With DFT-LDA, we obtain for Ti2SiGe (Pmmm) (remark: without LO-TO splitting) a highest-frequency Γ mode without LO–TO splitting of 376 cm^-1. With r²SCAN, we obtain for YScAl₂O₆ (P-3m1) (+2.4% (10-10) biaxial strain) a c lattice constant of 11.76 Å, a mass per unit volume of 4.161 g/cc, a mean nearest-neighbor separation of 1.936 Å, a d_min(Y–first shell) of 2.231 Å, a longest Y bond length in the first coordination shell of 2.249 Å and an out-of-plane strain normal to (10-10) of -2.278 %. With GGA-PBEsol, we obtain for alpha-Al2O3 (R-3c) (-3.6% biaxial strain in the (0001) plane) a harmonic mean of the directional hole effective masses of 1.125 m_0. Calculations on Ga₂Al₃Sb₄As (R3m) with MACE-MPA-0 (machine-learned potential) (remark: without LO-TO splitting) yield a highest-frequency Γ mode without LO–TO splitting of 323 cm^-1. With DFT-LDA, we obtain for a sheet of HgZnBr4 a computed electronic band gap of 2.10 eV. Calculations on GeSi₂N₄ (Pm) (+3% (001) biaxial strain) with GFN1-xTB (tight binding) yield a harmonic mean of the directional hole effective masses of 1.912 m_0, a total energy per atom referenced to zero strain of 17.63 meV per atom and an average in-plane stress (tensile positive) of 7.897 GPa. With PBE0@PBE, we obtain for chalcopyrite ZnGeP₂ a computed smallest valence-to-conduction band gap at the same k-point of 2.675 eV. In the lab, it shows a smallest direct gap of 2.39 eV (300 K, reflectance spectra). Calculations on BiSbSe₂Te (R3m) (+1.5% (0001) biaxial strain) with PBE+D3(BJ) yield a total energy per atom referenced to zero strain of 3.034 meV per atom and an average in-plane stress (tensile positive) of 1.108 GPa.